First-principles data

Task: estimate the AM05 result for Ru3Pb2Se2 (space group R-3m, #166).
Answer: theoretical band-gap energy 0.00 eV